Calculated properties

According to DFT (r2SCAN), Ba5Si2N6 (P212121) has a m_e*[100] of 0.95 mₑ, an effective electron mass in the c direction of 0.98 mₑ and an electron effective mass along b of 1.1 mₑ. According to r2SCAN+rVV10, C34H35N3O2 (P1) has a CB effective mass m_e* at 5° from the a* direction of 5.6 mₑ and a m_e* at 5° from the (010) plane normal of 22 mₑ. At the r2SCAN+U level, FrZnCrF6 (francium zinc chromium fluoride) (Imma) shows an electron effective mass along b of 0.92 mₑ. At the r2SCAN+rVV10 level, Rb2US4 (I4/mmm) shows an electron eff. mass (ab plane) of 1.5 mₑ. At the DFT (r2SCAN) level, Rb2K4Zn2O5 (C2/m) shows an effective electron mass at 2° to the [10−1] direction of 0.40 mₑ, an electron effective mass along b of 0.44 mₑ and a conduction-band effective mass along the [101] axis of 0.51 mₑ. At the r2SCAN+rVV10 level, RbTaCl6 (rubidium tantalum chloride) (C2/c) shows an electron mass 5° off the a-axis of 3.9 mₑ and an electron effective mass perpendicular to that direction of 2.8 mₑ. According to DFT (r2SCAN), BiMg2SbO6 (R3) has an electron eff. mass (ab plane) of 0.58 mₑ and an effective electron mass in the c direction of 2.0 mₑ. According to DFT (r2SCAN), Ca3C3Se (P-6m2) has an electron eff. mass (ab plane) of 2.9 mₑ and an effective electron mass in the c direction of 0.60 mₑ.